Computed values

Calculations on a Ga monovacancy adjacent to Sn substituting for Ga (V_{Ga}–Sn_{Ga}) in GaN (charge -1, spin 1/2, about C1 symmetry, nucleus: Ga with 4 N at 1.92 to 1.96 Å, 1.92 Å from the atom with the most spin, the higher in isotropic coupling's size of 2 such) with r2SCAN on HSE06 geometries yield a ⁶⁹Ga quadrupolar coupling constant C_Q of 12.0 MHz and a site spin magnetisation (Voronoi-cell integration) of -0.006 electrons.

Calculations on a vacancy of Ga in β-Ga2O3 (C2/m) (charge -2, spin 1/2, on the Ga site with 4 O at a mean 1.84 Å, about Cs symmetry, nucleus: Ga with 4 O at 1.83 to 1.87 Å, 4.29 Å from the atom with the most spin) with PBEsol on HSE06 geometries (remark: the state is in doubt) yield a ⁶⁹Ga quadrupolar coupling constant C_Q of 14.8 MHz and a site spin magnetisation (Voronoi-cell integration) of 0.000 electrons.

With PBEsol on HSE06 geometries, we obtain for a Ga monovacancy (V_{Ga}) in InGaZnO₄ (P2/m) (Ga and Zn ordered in rows, charge 0, spin 1/2, about C1 symmetry, nucleus: Ga with 4 O at 1.78 to 1.89 Å, 4.01 Å from the atom with the most spin) (remark: the state is in doubt) a ⁶⁹Ga quadrupolar coupling constant C_Q of -21.8 MHz and a site spin magnetisation (Voronoi-cell integration) of 0.000 electrons.